First-principles data

Ga4PBiSb2 (space group R3m, No. 160)
functional: PET-MAD-S 1.6 (machine-learned potential)
elastic stiffness constant C44: 29.06 GPa
Poisson's ratio (Voigt–Reuss–Hill average): 0.244
vL (polycrystal): 4.013 km s⁻¹
transverse wave speed cT in a polycrystalline solid: 2.334 km s⁻¹
Debye temperature derived from elastic moduli: 255.6 K